| crystal | space group | case | method | remark | result |
|---|---|---|---|---|---|
| rutile titanium dioxide | No. 136 | substitutional F impurity at the O site paired with a substitutional F impurity at the O site (FO–FO), charge +1, spin 1/2, about C1 symmetry, nucleus: O with 3 Ti at 1.86 to 2.02 Å, 2.02 Å from the atom with the most spin | PBEsol on HSE06 geometries | this charge is never the stable one; the sign means little, as η is near 1 | ¹⁷O nuclear quadrupole coupling e²Qq/h 0.88 MHz |
| HfZrO4 (HZO) | No. 7 | substitutional Cr impurity at the Hf site (CrHf), polar orthorhombic phase, Hf and Zr in alternate (001) planes, charge +1, spin 1/2, about C1 symmetry, nucleus: O with 1 Cr at 1.94 Å, 2 Zr at 2.17 to 2.30 Å and 1 Hf at 2.41 Å, 1.94 Å from the atom with the most spin | r2SCAN on HSE06 geometries | may be spin-contaminated | ¹⁷O nuclear quadrupole coupling e²Qq/h -3.42 MHz; ∫(ρ↑ − ρ↓) dV over the atom's Voronoi cell 0.001 electrons |
| baddeleyite-type hafnia | - | substitutional In impurity at the Hf site paired with a substitutional Nb impurity at the Hf site (InHf–NbHf), charge -1, spin 1/2, about C1 symmetry, nucleus: O with 1 Nb at 1.94 Å, 1 Hf at 2.10 Å and 1 In at 2.13 Å, 1.94 Å from the atom with the most spin | r2SCAN on HSE06 geometries | the sign means little, as η is near 1 | ¹⁷O nuclear quadrupole coupling e²Qq/h -1.35 MHz |
| β-gallium(III) oxide | - | substitutional Mg impurity at the Ga site paired with the Ga self-interstitial (Mg_Ga–Ga_i), charge +1, spin 1/2, on the Ga site with 6 O at a mean 2.00 Å, about C1 symmetry, nucleus: O with 3 Ga at 1.85 to 1.97 Å, 2.94 Å from the atom with the most spin | r2SCAN on HSE06 geometries | this charge is never the stable one | ¹⁷O nuclear quadrupole coupling e²Qq/h 5.66 MHz; ∫(ρ↑ − ρ↓) dV over the atom's Voronoi cell 0.082 electrons |
| MgO | Fm-3m | Li on Mg's site next to Na on Mg's site, charge -1, spin 1/2, about Cs symmetry, nucleus: O with 4 Mg at 2.03 to 2.16 Å and 1 Na at 2.26 Å, with the most spin | r2SCAN on HSE06 geometries | HSE06, which gave the structure, may spread the hole too far | ¹⁷O nuclear quadrupole coupling e²Qq/h -10.0 MHz; ∫(ρ↑ − ρ↓) dV over the atom's Voronoi cell 0.525 electrons |
| zincite (zinc oxide) | - | substitutional Cu impurity at the Zn site paired with a substitutional Si impurity at the Zn site (CuZn–SiZn), charge +2, spin 1/2, about C1 symmetry, nucleus: O with 1 Cu at 1.89 Å and 3 Zn at 1.96 to 2.01 Å, 1.89 Å from the atom with the most spin | r2SCAN on HSE06 geometries | - | ¹⁷O nuclear quadrupole coupling e²Qq/h -2.50 MHz; ∫(ρ↑ − ρ↓) dV over the atom's Voronoi cell 0.124 electrons |
| ZrSiO4 (zirconium silicate) | No. 141 | oxygen divacancy (VO–VO), charge -3, spin 1/2, about C1 symmetry, nucleus: O with 1 Si at 1.61 Å and 2 Zr at 2.18 to 2.42 Å, 3.73 Å from the atom with the most spin | DD-PBE0 on HSE06 geometries | the sign means little, as η is near 1 | ¹⁷O nuclear quadrupole coupling e²Qq/h -2.59 MHz |
| sapphire (aluminum oxide) | - | substitutional Au impurity at the Al site (AuAl), charge -1, spin 1/2, about C1 symmetry, nucleus: O with 3 Al at 1.78 to 1.90 Å and 1 Au at 2.42 Å, 2.42 Å from the atom with the most spin | r2SCAN on HSE06 geometries | - | ¹⁷O nuclear quadrupole coupling e²Qq/h 3.14 MHz; ∫(ρ↑ − ρ↓) dV over the atom's Voronoi cell -0.009 electrons |
| α-quartz silica | - | substitutional S impurity at the O site paired with a substitutional Sn impurity at the Si site (SO–SnSi), charge -1, spin 1/2, about C1 symmetry, nucleus: O with 1 Si at 1.59 Å and 1 Sn at 2.01 Å, 2.01 Å from the atom with the most spin | r2SCAN on HSE06 geometries | - | ¹⁷O nuclear quadrupole coupling e²Qq/h 3.60 MHz; ∫(ρ↑ − ρ↓) dV over the atom's Voronoi cell 0.156 electrons |
| HfSiO4 (hafnium silicate) | No. 141 | substitutional F impurity at the O site paired with a Si-on-Hf antisite defect (FO–SiHf), charge +2, spin 1/2, about C1 symmetry, nucleus: O with 1 Si at 1.64 Å and 2 Hf at 2.15 to 2.23 Å, 2.55 Å from the atom with the most spin | DD-PBE0 on HSE06 geometries | the sign means little, as η is near 1 | ¹⁷O nuclear quadrupole coupling e²Qq/h -2.11 MHz |
| cassiterite (tin dioxide) | - | substitutional Ta impurity at the Sn site paired with a substitutional Zn impurity at the Sn site (TaSn–ZnSn), charge +1, spin 1, about C1 symmetry, nucleus: O with 2 Sn at 2.19 to 2.21 Å and 1 Zn at 2.22 Å, 2.88 Å from the atom with the most spin | r2SCAN on HSE06 geometries | - | ¹⁷O nuclear quadrupole coupling e²Qq/h -11.4 MHz; ∫(ρ↑ − ρ↓) dV over the atom's Voronoi cell 0.818 electrons |
| m-zirconium dioxide | - | substitutional C impurity at the O site paired with a substitutional Nb impurity at the Zr site (CO–NbZr), charge 0, spin 1/2, on the O site with 4 Zr at a mean 2.21 Å, about C1 symmetry, nucleus: O with 3 Zr at 2.14 to 2.27 Å and 1 Nb at 2.33 Å, 2.63 Å from the atom with the most spin | r2SCAN on HSE06 geometries | this charge is never the stable one | ¹⁷O nuclear quadrupole coupling e²Qq/h -1.51 MHz; ∫(ρ↑ − ρ↓) dV over the atom's Voronoi cell 0.031 electrons |
| antiferrodistortive STO | - | substitutional Ru impurity at the Ti site (RuTi), charge +2, spin 1, about C1 symmetry, nucleus: O with 1 Ru at 1.86 Å, 1 Ti at 2.16 Å and 2 Sr at 2.70 to 2.74 Å, 1.86 Å from the atom with the most spin, mean of 2 alike | r2SCAN on HSE06 geometries | some of the distortion may be the host's own | ¹⁷O nuclear quadrupole coupling e²Qq/h 3.01 MHz; ∫(ρ↑ − ρ↓) dV over the atom's Voronoi cell 0.099 electrons |
| cubic yttria | No. 206 | substitutional Hf impurity at the Y site paired with a H interstitial defect (Hf_Y–H_i), charge +1, spin 1/2, on the Y site with 6 O at a mean 2.28 Å, about C1 symmetry, nucleus: O with 4 Y at 2.27 to 2.33 Å and 1 H at 2.38 Å, 2.38 Å from the atom with the most spin | r2SCAN on HSE06 geometries | this charge is never the stable one | ¹⁷O nuclear quadrupole coupling e²Qq/h -1.42 MHz; ∫(ρ↑ − ρ↓) dV over the atom's Voronoi cell 0.097 electrons |